First-principles data

Calculations on the initial uptake of tetrakis(dimethylamido)hafnium after the inhibitor (dimethylamino)trimethylsilane (100 Pa; a full layer wherever it stays) on bare TiN(100) versus amorphous HfO2 with 6.7 OH per nm² (precursor at 10 Pa) with transition-state theory on rev-vdW-DF2//r2SCAN+rVV10 (no better than guessing on published processes) (remark: this method missed its lab check on sticking probabilities; first steps on ideal surfaces, not a film's selectivity; one patch of a glass that a learned potential made; the limits are for a further step that takes 1 s or no time; this approach missed its lab check on selectivity; uptake on HfO2 is rough; uptake on TiN(100) may be too high) yield a lower limit of log10 of the uptake rate on TiN(100) over that on HfO2 (150 °C) of 7.3, a lower limit of log10 of the uptake rate on TiN(100) over that on HfO2 (250 °C) of 8.0, a upper limit of log10 of the uptake rate on TiN(100) over that on HfO2 (150 °C) of 20.2 and a upper limit of log10 of the uptake rate on TiN(100) over that on HfO2 (250 °C) of 18.4.